Calculated properties

Crystal & System & Theory & Remark & Result \\
\hline
gallium(III) nitride (GaN) & Mn$_\text{Ga}$-B$_\text{Ga}$ complex, charge 0, spin 2, about C1 symmetry, nucleus: Ga with 4 N at 1.93 to 1.96 Å, 3.28 Å from the atom with the most spin & HSE06 & - & ⁶⁹Ga quadrupole coupling constant 2.12 MHz; electric field gradient asymmetry parameter 0.60; Voronoi spin population of the atom 0.011 electrons; s-orbital spin population in the atom's PAW sphere 0.003 electrons; p-orbital spin population in the atom's PAW sphere 0.005 electrons; d-projected spin magnetization within the atom's PAW sphere 0.002 electrons \\
the aqueous conversion of [Pb(C2H3O2)2(H2O)] (roughly square pyramidal, singlet, ligand bound by 4 carboxyl O) to [Pb(C2H3O2)2(H2O)2] (pentagonal pyramidal, singlet, ligand bound by 4 carboxyl O) & balanced by liquid water; ligand, in any protonation state: acetate & ωB97M-V/SMD//B3LYP-D4 with no outer waters & not checked against measurements & standard Gibbs free energy change at 25 °C 12.4 kJ/mol \\
complexation reaction [GeF$_2$(H$_2$O)] + F⁻ ⇌ [GeF$_3$]⁻ + H$_2$O in aqueous solution & - & ωB97M-V/SMD//B3LYP-D4 with 12 explicit outer waters plus a DLPNO-CCSD(T) correction found without them & the same calculation in ωB97M-V/SMD missed its lab check; the method's mean absolute error on like measurements is 2.3 log units & log10 of the association constant at 25 °C 3.9 \\
a Ga vacancy near the interface of SiO2 on the polar faces of GaN & 3.3 Å into the GaN from interface 1, the Ga face, (0001), of GaN against SiO2, at a site bonded to 4 N & TASK & one site in one model; one charge is only metastable; a broken-symmetry spin state; the same calculation in HSE06 missed its lab check & Fermi level position above the GaN VBM where the stable charge state changes between +1 and 0 -0.09 eV \\